Within r²SCAN with HSE06 band edges, V on Zr's site in Sr6ZrO8 in Fm-3m (in the growth that favours it most) is found to have an E<sub>f</sub>(q = +1, E<sub>F</sub> = E<sub>VBM</sub>) of -1.69 eV, an E<sub>f</sub>(q = 0, E<sub>F</sub> = E<sub>VBM</sub>) of 1.22 eV, an E<sub>f</sub>(q = -1, E<sub>F</sub> = E<sub>VBM</sub>) of 4.99 eV and an E<sub>f</sub>(q = -2, E<sub>F</sub> = E<sub>VBM</sub>) of 9.80 eV.
Within r²SCAN with HSE06 band edges, Co on Zn's site in Ba3ZnNb2O9 in P-3m1 (in the growth that favours it most) (remark: further charges may be stable) is found to have a midgap formation energy of 0.00 eV.
Within r²SCAN + spin-orbit coupling, electrons in tetragonal Mg<sub>2</sub>Rh<sub>5</sub>BeB<sub>2</sub> in P4/mbm, No. 127 (remark: The undoped crystal's own electrons and holes change the coefficient by 10 μV/K or more up to 10²¹ per cm³ at 300 K, up to 10²¹ at 600 K and up to 10²¹ at 900 K, and the second set's often at heavier doping and lower temperature too. Those values, of which some even have their sign reversed, hang on the overlap, and on giving electrons and holes the same relaxation time. r2SCAN can close a real gap) is found to have a 900 K Seebeck coefficient when doped to 1e+18 carriers per cubic centimeter of 8 μV/K, a 900 K Seebeck coefficient when doped to 1e+19 carriers per cubic centimeter of 8 μV/K, a 900 K Seebeck coefficient when doped to 1e+20 carriers per cubic centimeter of 8 μV/K and a 900 K Seebeck coefficient when doped to 1e+21 carriers per cubic centimeter of 9 μV/K.
Mg<sub>Ho</sub> in M-type HoTaO<sub>4</sub> (growth conditions most conducive to defect formation) was studied in r²SCAN with HSE06 band edges, where its midgap formation energy equals 0.58 eV.
Within r²SCAN+rVV10, a P-43m Cu<sub>3</sub>VSe<sub>4</sub>(110)/Ia-3 Y<sub>2</sub>O<sub>3</sub>(110) stack is found to have a W<sub>sep</sub> of 0.88 J/m^2 and an interface dipole potential of 3.00 eV.
rhombohedral Sc(HCO<sub>2</sub>)<sub>3</sub> in R-3c, No. 167 was studied in r²SCAN+rVV10 and r²SCAN, where its polaronic hole mass equals 12 m₀.
Within r²SCAN, tetragonal Sc<sub>2</sub>FeAu in P4/mmm, No. 123 is found to have a V<sub>zz</sub> at the Au nucleus of -18.2 ×10²¹ V/m², a (V<sub>xx</sub> − V<sub>yy</sub>)/V<sub>zz</sub> at the Au site of 0.00, an Au NQCC (absolute value) of 241 MHz and a highest zero-field quadrupole resonance frequency of the Au nuclei of 120 MHz.
Within r²SCAN+rVV10 with HSE06 band edges, the P4<sub>2</sub>/mnm TiO<sub>2</sub>(100)/R3c BiAlO<sub>3</sub>(11-20) heterojunction is found to have a conduction band offset E<sub>c</sub>(TiO<sub>2</sub>) − E<sub>c</sub>(BiAlO<sub>3</sub>) of -0.30 eV.
triclinic PbC<sub>12</sub>N<sub>4</sub>H<sub>10</sub>Cl<sub>2</sub> in P-1, No. 2 was studied in r²SCAN + spin-orbit coupling, where its Seebeck coefficient at zero doping and T = 900 K equals -95 μV/K.
The 197Au Mössbauer spectrum of Ag2BiAuCl6 in P1 was studied in r²SCAN+rVV10, where its ΔE<sub>Q</sub>(Au) equals -3.57 mm/s, its V<sub>zz</sub> at the Au nucleus equals -33.0 ×10²¹ V/m² and its (V<sub>xx</sub> − V<sub>yy</sub>)/V<sub>zz</sub> at the Au site equals 0.36.
Within r²SCAN, orthorhombic ScIrGa<sub>2</sub> in Cmcm, No. 63 is found to have an Ir NQCC (absolute value) of 251 MHz and a highest zero-field quadrupole resonance frequency of the Ir nuclei of 128 MHz.
Sr2PtAl in R3m was studied in r²SCAN+rVV10, where its V<sub>zz</sub> at the Pt nucleus equals 12.4 ×10²¹ V/m² and its (V<sub>xx</sub> − V<sub>yy</sub>)/V<sub>zz</sub> at the Pt site equals 0.00.
Nb<sub>W</sub> in triclinic WO<sub>3</sub> (2i site, fractional coordinates 0.25, 0.52, 0.22, growth regime where this defect forms most readily) was studied in r²SCAN with HSE06 band edges, where its midgap formation energy equals 1.15 eV.
Within r²SCAN, the 197Au Mössbauer spectrum of orthorhombic YbAuSi in Imm2, No. 44 is found to have a ΔE<sub>Q</sub>(Au) of 3.82 mm/s, a V<sub>zz</sub> at the Au nucleus of 35.9 ×10²¹ V/m² and a (V<sub>xx</sub> − V<sub>yy</sub>)/V<sub>zz</sub> at the Au site of 0.12.
Within r²SCAN + spin-orbit coupling, cubic MnCoRhAl in F-43m, No. 216 is found to have a m<sub>orb</sub>(Mn) for M ∥ [1 −1 1] of 0.016 Bohr magnetons, a m<sub>orb</sub>(Rh) for M ∥ [1 −1 1] of 0.008 Bohr magnetons and a m<sub>orb</sub>(Mn) for M ∥ [110] of 0.017 Bohr magnetons.
Within r²SCAN+rVV10, F-43m InSb(100) on P-4m2 InGaSb2(001) [zincblende (100)], fit 4 is found to have a W<sub>sep</sub> of 1.49 J/m^2.
Te<sub>Sb</sub> in monoclinic Sb<sub>2</sub>Se<sub>3</sub> in C2/m, No. 12 (Wyck. 4i, x/a = 0.3, y/b = 0, z/c = 0.86) was studied in HSE (remark: further charges may be stable), where its (1+/1-) thermodynamic transition level above the valence band edge equals 0.77 eV and its (1+/1-) thermodynamic transition level below the conduction band edge equals 0.06 eV.
Within r²SCAN, orthorhombic Gd<sub>2</sub>W<sub>3</sub>O<sub>12</sub> in Pbcn, No. 60 is found to have an rms atomic displacement of gadolinium per Cartesian direction at 0 K of 0.035 Å, an rms atomic displacement of tungsten per Cartesian direction at 0 K of 0.036 Å and an rms atomic displacement of oxygen per Cartesian direction at 0 K of 0.076 Å.
Within r²SCAN + spin-orbit coupling, tetragonal Ti<sub>3</sub>Fe<sub>2</sub>Ga in P4/mmm, No. 123 is found to have a magnetocrystalline anisotropy coefficient of 0.063 MJ/m³ and a magnetocrystalline anisotropy (MCA) of 0.017 meV per magnetic atom.
Within r²SCAN + spin-orbit coupling, monoclinic MnV<sub>2</sub>Se<sub>4</sub> in C2/m, No. 12 is found to have a magnetocrystalline anisotropy coefficient of 0.096 MJ/m³ and a magnetocrystalline anisotropy (MCA) of 0.028 meV per magnetic atom.
I41md NbAs(001) on Fd-3m ZrMo2(100) was studied in r²SCAN+rVV10 (remark: the work of separation and contact potential missed their lab checks), where its W<sub>sep</sub> equals 3.12 J/m^2 and its interfacial contact potential equals 0.46 eV.
amorphous As10Sb9Se81 was studied in r²SCAN+D3 (remark: a learned potential made the glass; the network and its density may be an artifact of the potential), where its energy of formation per atom equals 0.002 eV per atom.
Within r²SCAN+rVV10, a Fd-3m C(110)/P-4m2 InGaSb<sub>2</sub>(100) [zincblende (110)] stack is found to have a W<sub>sep</sub> of 2.11 J/m^2 and an interface dipole potential of 1.81 eV.
Within r²SCAN + spin-orbit coupling, tetragonal Mn<sub>2</sub>IrGe in P4/mmm, No. 123 is found to have an orbital moment μ<sub>L</sub> of Mn for spins parallel to the c axis of 0.032 Bohr magnetons, an orbital moment μ<sub>L</sub> of Ge for spins parallel to the c axis of 0.006 Bohr magnetons, an orbital moment μ<sub>L</sub> of Mn for spins parallel to the a axis of 0.048 Bohr magnetons and an orbital moment μ<sub>L</sub> of Ge for spins parallel to the a axis of 0.006 Bohr magnetons.
Within r²SCAN, monoclinic NiAs<sub>2</sub>O in C2/m, No. 12 is found to have a Ni–O nearest-neighbor distance of 1.86 Å, a Ni–As nearest-neighbor distance of 2.37 Å and a d<sub>NN</sub>(As–As) of 2.45 Å.
Ba2YRuO6 in Fm-3m was studied in r²SCAN + spin-orbit coupling, where its orbital moment μ<sub>L</sub> of Ru for spins parallel to the c axis equals -0.015 Bohr magnetons and its orbital moment μ<sub>L</sub> of Ru for spins parallel to the a axis equals -0.014 Bohr magnetons.
Within HSE06 + spin-orbit coupling, electrons in rhombohedral Sb<sub>4</sub>S<sub>3</sub> in R-3m, No. 166 is found to have a peak thermoelectric power factor per relaxation time at room temperature of 17 ×10¹⁰ W/(m K² s), a peak thermoelectric power factor per relaxation time at 600 K of 28 ×10¹⁰ W/(m K² s) and a peak thermoelectric power factor per relaxation time at 900 K of 34 ×10¹⁰ W/(m K² s).
O<sub>i</sub> in monoclinic V<sub>2</sub>Te<sub>2</sub>O<sub>9</sub> in P2<sub>1</sub>/c, No. 14 (growth conditions most conducive to defect formation) was studied in r²SCAN with HSE06 band edges (remark: further charges may be stable), where its E<sub>f</sub>(q = +3, E<sub>F</sub> = E<sub>VBM</sub>) equals -0.75 eV, its E<sub>f</sub>(q = +2, E<sub>F</sub> = E<sub>VBM</sub>) equals -0.20 eV and its E<sub>f</sub>(q = -1, E<sub>F</sub> = E<sub>VBM</sub>) equals 5.70 eV.
monoclinic Ba<sub>3</sub>PS in P2<sub>1</sub>/m, No. 11 was studied in HSE, where its theoretical electronic band gap equals 0.8 eV.
hexagonal BeS in P6<sub>3</sub>mc, No. 186 was studied in r²SCAN, where its largest linear electro-optic coefficient equals 0.29 pm/V, its (n³r)_max equals 3.22 pm/V and its max. EO figure of merit n³r/ε<sub>r</sub> (ε<sub>r</sub> parallel to the field) equals 0.45 pm/V.
Within r²SCAN+rVV10, tetragonal In<sub>2</sub>BiSb in I-42d, No. 122 is found to have a total DOS at the Fermi energy calculated with SOC of 0.011 per eV per atom.
Within r²SCAN+rVV10, triclinic C<sub>28</sub>H<sub>20</sub>Br<sub>2</sub>HgN<sub>8</sub>O<sub>2</sub> in P-1, No. 2 is found to have a V<sub>zz</sub> at the Hg nucleus of -22.5 ×10²¹ V/m², a (V<sub>xx</sub> − V<sub>yy</sub>)/V<sub>zz</sub> at the Hg site of 0.49, a Hg NQCC (absolute value) of 210 MHz, a highest zero-field quadrupole resonance frequency of the Hg nuclei of 109 MHz and a (V<sub>xx</sub> − V<sub>yy</sub>)/V<sub>zz</sub> at the O site of 0.10.